{"formula": "amorphous In-Ga-Zn-O (In:Ga:Zn = 1:1:2)", "case": "metal with a share of the trapped electrons at an O vacancy holding one H (charge -1; with two electrons trapped on metals)", "xc": "DFT (r2SCAN)", "remark": "such values missed their lab check; a learned potential made the glass; most sites may ionize in a larger cell; some sites include a lasting rearrangement of the glass; most sites are probably less stable than at charge +1", "site-averaged magnitude of the ⁶⁷Zn NMR quadrupolar coupling C_Q (14 such Zn sites) [MHz]": 22.8, "minimum absolute nuclear quadrupole coupling constant C_Q of zinc-67 among 14 sites where that atom is zinc [MHz]": 11.5, "greatest magnitude of C_Q = e²qQ/h for ⁶⁷Zn among 14 sites where the species is Zn [MHz]": 42.7, "⁶⁷Zn C_Q magnitude std. dev. (1σ, 14 Zn sites) [MHz]": 9.1}